{"formula": "clean Ru(0001)", "case": "band of the umbrella of CH3 bonded to three Ru (one mode per cell) at the reacting site after the step OMe* → O* + CH3* (earlier: OMe is adsorbed alone), A_cell = 1.0 nm²", "xc": "GGA-PBEsol", "remark": "such values missed their lab check in r2SCAN+rVV10; the product may have lower forms", "harmonic wavenumber [cm-1]": 1145}
{"formula": "amorphous SiO2 with 4.1 OH per nm²", "case": "band of the rock of CH2 bonded to C and N (mixed with the rock of CH3 bonded to C; 2 modes per cell) at the reacting site after the step O-H* + SiMe3(NEt2) → O-SiMe2(NEt2)* + CH4, 1.5 nm² cell", "xc": "rev-vdW-DF2", "remark": "such values missed their lab check in r2SCAN+rVV10; one small patch, and a learned potential made the glass; the product may have lower forms", "harmonic wavenumber (intensity-weighted mean) [cm-1]": 760}